Calculations on CuNi2O3 (C2/m) (double counting: following, kelvin: 600) with PBEsol+DMFT at 600 K yield a relative DMFT spectral weight of the magnetic ions at the poorer gap edge (taken as 0 for no gap or a gap set by a wide band) of 26 %.
Calculations on orthorhombic MnFeAlB$_2$ (#63) (double counting: fixed, kelvin: 300) with PBEsol+DMFT at 300 K with a fixed double counting yield a relative DMFT spectral weight of the magnetic ions at the poorer gap edge (taken as 0 for no gap or a gap set by a wide band) of 0.0 %.